crystal & space group & functional & remark & result \\
\hline
Na$_2$ZnSb$_4$ & I-42d, tetragonal & GGA-PBE & - & cell volume per atom 31.4 Å3/atom \\
AgSnP$_2$Se$_6$ & C2, monoclinic & r²SCAN+rVV10 & - & density 5.00 g/cm3; energy above the convex hull of competing phases 17 meV/atom; cohesive energy 3.20 eV/atom; total DOS at the Fermi energy 0.38 per eV per atom \\
LiBiO$_2$ & Pnma, orthorhombic & r²SCAN+D4 & - & electron DOS mass 0.78 mₑ; smallest splitting between the lowest and next conduction bands near the conduction band minimum 0.00 eV; smallest principal value of the conduction-band effective mass tensor 0.24 mₑ; largest principal value of the conduction-band effective mass tensor 2.16 mₑ; energy separation to the next conduction band at the CBM 0.12 eV; valence-band DOS effective mass 1.74 mₑ \\
Na2BiCuCl6 & R3 & r²SCAN, for one domain at 0 K & - & absolute value of the piezoelectric charge constant d$_{33}$ along the c axis 15.4 pC/N \\
LiTl2YF6 & Fm-3m & r²SCAN+rVV10 & without LO-TO splitting & highest phonon wavenumber at q = 0 (without LO–TO splitting) 486 cm-1 \\
defect chalcopyrite CdIn2Se4 & I-4 & r²SCAN+rVV10 with independent particles and r²SCAN+rVV10's gap, where absorption reaches 1 per μm & - & optical absorption edge taken at α = 1 μm⁻¹ 1.46 eV \\
Rb$_2$SrCl$_4$ & I4/mmm, tetragonal & the Bethe-Salpeter equation (on r²SCAN's bands) & - & BSE binding energy of the lowest singlet exciton 1.281 eV; energy of the first bright exciton relative to the lowest singlet exciton 0.000 meV; total oscillator strength per unit volume of the lowest-energy bright exciton 3.05 per nm³; polarization-maximized oscillator strength of the lowest bright excitonic transition 4.6 per nm³; singlet–triplet exchange splitting of the lowest exciton 175.6 meV \\
Ti5Rh9 & P-1 & r2SCAN meta-GGA & - & density 9.63 g/cm3; cohesive energy 5.95 eV/atom; total DOS at the Fermi energy 0.508 per eV per atom \\